formula; space group; functional; formation energy [eV/atom]
Hf3TaFe4; P4/mmm, #123; SevenNet-l3i5 (machine-learned potential); -0.36
Ca2GeF8; C2/m; DFT-r2SCAN; -3.55